Calculated properties

* Pt8Sn (I4/mmm): DFT (r2SCAN) density of states at the Fermi level 1.00 per eV per atom
* Ti4MnRh5 (P4/mmm): DFT (r2SCAN) density of states at the Fermi level 0.86 per eV per atom
* Mn4Co8Al3Ge (R-3m): DFT (r2SCAN) density of states at the Fermi level 0.42 per eV per atom
* MgGa4Al3 (Pmma): DFT (r2SCAN) density of states at the Fermi level 0.35 per eV per atom
* CuMn2Te4 (Fd-3m): r2SCAN+rVV10 density of states at the Fermi level 0.39 per eV per atom
* Pt2Cu3Zn6 (P1): DFT (r2SCAN) density of states at the Fermi level 0.25 per eV per atom
* Rb5PdAuO2 (P4/mmm): r2SCAN+rVV10 density of states at the Fermi level 0.43 per eV per atom
* Nb4MoGe3 (I4/mcm): DFT (r2SCAN) density of states at the Fermi level 0.60 per eV per atom
* Ti3Al2O (P4_132): DFT (r2SCAN) density of states at the Fermi level 0.37 per eV per atom
* Ca2Ni4InSi3 (P-4m2): DFT (r2SCAN) density of states at the Fermi level 0.58 per eV per atom
* Pd2CuIn3 (P4/mmm): DFT (r2SCAN) density of states at the Fermi level 0.31 per eV per atom
* Sc3Ag4Si4 (Immm): DFT (r2SCAN) density of states at the Fermi level 0.40 per eV per atom
* FeIrAs6 (C2/m): DFT (r2SCAN) density of states at the Fermi level 0.029 per eV per atom
* YPd3P2 (C2/m): DFT (r2SCAN) density of states at the Fermi level 0.34 per eV per atom
* CoAu8 (I4/mmm): DFT (r2SCAN) density of states at the Fermi level 0.29 per eV per atom
* Yb3Cu4Si4 (Immm): DFT (r2SCAN) density of states at the Fermi level 1.28 per eV per atom
* anti-ThCr2Si2-type Er2BiO2 (I4/mmm): DFT (r2SCAN) density of states at the Fermi level 0.11 per eV per atom
* Ca2Cu (Pnma): DFT (r2SCAN) density of states at the Fermi level 0.71 per eV per atom
* Ca3Y2ScSe6 (C2/m): DFT (r2SCAN) density of states at the Fermi level 0.41 per eV per atom
* Sc4Ru3Au (P4/mmm): DFT (r2SCAN) density of states at the Fermi level 0.41 per eV per atom
* Au5Zn2Al (Pbam): DFT (r2SCAN) density of states at the Fermi level 0.24 per eV per atom
* Ba2CuHfSe5 (Cmc2_1): r2SCAN+rVV10 density of states at the Fermi level 0.42 per eV per atom
* La2Ni4AuGe3 (P-4m2): DFT (r2SCAN) density of states at the Fermi level 0.71 per eV per atom
* Ba6GaI5 (C2/m): r2SCAN+rVV10 density of states at the Fermi level 0.42 per eV per atom
* Ba3Sn2Ge2 (Immm): DFT (r2SCAN) density of states at the Fermi level 0.58 per eV per atom
* Ni2Sn5 (C2/c): DFT (r2SCAN) density of states at the Fermi level 0.39 per eV per atom
* Hf2Co2Ir2ZnAl (P-4m2): DFT (r2SCAN) density of states at the Fermi level 0.25 per eV per atom
* Fe4Rh3 (I4/mmm): DFT (r2SCAN) density of states at the Fermi level 0.55 per eV per atom
* Y4ScTe5 (I4/mmm): r2SCAN+rVV10 density of states at the Fermi level 0.46 per eV per atom
* ScMg3Cu4 (P4/mmm): DFT (r2SCAN) density of states at the Fermi level 0.44 per eV per atom
* CuIrTe4 (C2/m): r2SCAN+rVV10 density of states at the Fermi level 0.38 per eV per atom
* TlCu2S2 (I4/mmm): DFT (r2SCAN) density of states at the Fermi level 0.51 per eV per atom